Calculated properties

According to DFT (PBEsol), a neutral lattice vacancy in rhodium (27 atoms/cell) has a density of states within about 0.4 eV of the Fermi level of 1.437 states/eV per atom.

At the WC level, the (010) surface of Sn5GeSe6 (C2/m) (6.2 Å film) shows a work function of 4.2 eV.

At the r2SCAN+D3(BJ) level, InRhBr₆ (C2) shows a mean electron effective mass of 1.82 m_e.

At the r2SCAN+D3(BJ) level, NbSe₂ICl (P1̄) shows a lattice constant a of 6.613 Å, a lattice constant b of 6.783 Å and a lattice constant c of 7.324 Å.

According to DFT (r2SCAN), a neutral missing H atom (site 1 of 2) in H₃CuZnO₃Cl (P2₁/m) (36 atoms/cell) (remark: doubtful) has a calculated widest gap near the Fermi level of 1.393 eV.

At the DFT (PBEsol) level, the (11-20) surface of Co3NiAl3 (R3m) (5.3 Å film) shows a net magnetic moment of 0.6 μB/atom.

At the hybrid DFT (HSE06) level, a (112̄0)-oriented surface of AcScTeO₆ (P312) (thickness t = 8.0 Å) shows a calculated band gap of 3.9 eV.

At the HSE06+D3 level, a two-dimensional (2D) nanosheet of phosphonium bromide (P4/nmm) (2-layer) shows a mean electron effective mass of 0.77 m_e.

At the DFT (r2SCAN) level, Y substituting for Zr (12-fold site) in Zr5Te4 (I4/m) (1 in 15) shows a substitution energy of 0.5 eV.

According to DFT (r2SCAN), Cu₃In (I4/mmm) has a volume of 14 Å³/atom.

At the DFT (PBEsol) level, a (001)-oriented surface of TiNbSi₄ (C2/m) (thickness t = 14.3 Å) shows a surface energy of 1.7 J/m2.

According to hybrid DFT (HSE06), a S-on-O substitution in Li₃SrNb₄O₁₂ (Im3̄) (1 out of 24) has a substitution energy of 3.9 eV.

At the hybrid DFT (HSE06) level, barium titanate (P2₁/m) shows a shortest distance between two atoms of 1.745 Å.

At the optB86b-vdW level, the (11-20) surface of NbCu2 (P6/mmm) (10.6 Å film) (remark: doubtful: it includes the strain energy of another functional's geometry) shows a surface energy of 2.5 J/m2.

At the DFT (PBEsol) level, barium nickel fluoride (Cmc2₁) shows a formation energy of -2.8 eV/atom.

According to hybrid DFT (HSE06), a Sn-on-As substitution in Y₄AsSb₃ (Cmmm) (1 out of 4) has a density of states within about 0.4 eV of the Fermi level of 0.141 states/eV per atom.

At the MACE-MPA-0 (machine-learned potential) level, a neutral O vacancy (site 4 of 7) in Mg2Zn5O7 (Cm) (28-atom cell, from the pure elements) shows a formation energy of 4.7 eV.

At the PBEsol+SOC level, a (110)-oriented surface of CsCl-type uranium antimonide (thickness t = 10.4 Å) shows a net magnetic moment of 1.3 μB/atom.

According to DFT (PBEsol), Mg4Cd4S4Te3Se (I4/mmm) (remark: doubtful: the cell and its end members may not have kept one structure) has an energy of mixing from MgCdSSe and MgCdSTe in the P4/mmm structure of 6.100 meV/atom.

According to DFT (PBEsol), Ru₃Ni (P6̄m2) has a formation energy of 0.1 eV/atom.

According to DFT (PBEsol), a thin (100)-oriented layer of iron digermanide (thickness of about 9 Å, with substitution of the outermost Ge by Si) has a net magnetic moment of 0.4 μB/atom.

At the hybrid DFT (HSE06) level, a thin (001)-oriented layer of thorium mononitride (thickness of about 13 Å, with substitution of the outermost Th by Sc) shows a calculated band gap of 0.0 eV.

According to r2SCAN+D3(BJ), CaZn2AlSi (Imm2) (remark: doubtful: it includes the strain energy of another functional's geometry) has a formation energy of -0.4 eV/atom.

At the DFT (PBEsol) level, a N-on-Ge substitution in GeSi₇ (R3̄m) (+0.8% equibiaxial strain in (0001) ∥ cubic {111}, replacing 1 in every 4) shows a lattice constant a of 4.953 Å, a lattice constant c of 24.10 Å, a mean distance from the doped site to its 6 nearest neighbours of 2.235 Å and a change in volume per atom of -2.819 %.